Calculated properties

HISS predicts that C at an interstitial site near the interface between (1-100)-oriented 4H-SiC and its SiO<sub>2</sub> overlayer (0.9 Å into the 4H-SiC from interface 1, bonded to 3 C at charge +2, bonded to 3 C + 1 Si at charge -2, Fermi level at the VBM of 4H-SiC, against graphite) (remark: one site in one model; includes a wider rearrangement of the stack; not checked against measurements) has a defect formation energy in charge state +2 of 0.93 eV.

DFT-r2SCAN gives an O atom (bonded to 4 In; 2.80 Å from the defect) at interstitial H (charge +1; as a hydroxyl; nearest metals In at 2.5 Å, In at 2.6 Å, In at 2.7 Å, In at 2.7 Å and Ga at 3.2 Å) in amorphous In-Ga oxide (In:Ga = 2:1) (remark: not checked against measurements; a learned potential made the glass; without the cell's charged background, about 0.2 eV higher per unit of positive charge; with the core hole its sign may differ) a ΔE<sub>B</sub>(O 1s, initial state) with respect to the pristine-film O average of -0.39 eV and a ΔE<sub>B</sub>(O 1s, initial state) with respect to the same site in the defect-free cell of -0.03 eV.